Calculated properties

Y<sub>4</sub>AsTe<sub>3</sub> [Cmmm] / vdW-DF3-opt2 / density of states within about 0.4 eV of the Fermi level 0.463 states/eV per atom
Y2ScZn [P4mm], Ca substituting for Y (next to 1 Sc, 8 Y and 4 Zn), 1 in 16 / HSE06 / density of states within about 0.4 eV of the Fermi level 0.925 states/eV per atom
IrPd2Zn5 [I4/mmm], neutral Ir vacancy, 32-atom cell / HSE06 / density of states within about 0.4 eV of the Fermi level 0.235 states/eV per atom
Sc3ZrCo8 [R3m], neutral Sc vacancy (next to 12 Co, 3 Sc and 1 Zr), 36-atom cell / r2SCAN+rVV10 (remark: doubtful: the cells may be in different spin or electronic states, so their differences needn't come from the stated change) / density of states within about 0.4 eV of the Fermi level 0.828 states/eV per atom